First-principles data

Task: estimate the r2SCAN+rVV10 result for the reaction O-AlMeCl* + H2 → O-AlHCl* + CH4 (co-reactant's ligand exchange; following O-H* + AlMe2Cl → O-AlMeCl* + CH4; the grafted Al is bonded to one O and one OH of the surface) on α-cristobalite SiO₂(101) with a single-silanol density of 4.9 nm⁻² (lateral cell size 1.63 nm²) (remark: charges from the smooth valence density).
Answer: transition-state Bader charge of the reacting aluminum atom 2.45 e and transition-state Bader charge of the reacting carbon atom -0.48 e